Calculated properties

rev-vdW-DF2//r²SCAN+rVV10 gives the reaction Al* + F* + HI(g) → AlI* + HF(g) at a top Al atom (originally bonded to 3 F and 3 O) on fluorinated α-Al2O3(0001), with 10.2 F per nm² (in a rebuilt form of the surface, 1.37 nm² cell) (remark: not checked against measurements; the starting site has a lower form; the surface has many rebuilt forms, and lower ones may exist) a reaction energy of the ligand's uptake of 0.29 eV.
r²SCAN+rVV10 gives the reaction Hf* + F* + Hacnac(g) → Hf(acnac)* + HF(g) (acnac = 4-iminopent-2-en-2-olate) at a top Hf atom (originally bonded to already come out onto the surface, 6.3 Å from its site, and has 6 F) on fluorine-terminated m-HfO2(-111) with a F surface density of 18.3 nm⁻² (in a rebuilt form of the surface, 1.31 nm² cell) (remark: not checked against measurements; the surface has many rebuilt forms, and lower ones may exist; the surface is metastable, as it has a lower form) a reaction energy of the ligand's uptake of -0.87 eV.